crystal & case & method & remark & binding energy (positive if bound) relative to 2 separate atoms of interstitial H 4.3 Å into the amorphous Si3N4 (Fermi level at the VBM of Si) [eV] \\
\hline
V_N carrying 2 extra H atoms near the Si3N4/Si(001) heterointerface & z = 0.3 Å into amorphous Si3N4, with z = 0 at interface 1 & r2SCAN meta-GGA & one site in one model; the carrier is trapped on other atoms nearby; the defect moves or rebonds away from this site; not checked against measurements & 2.90 \\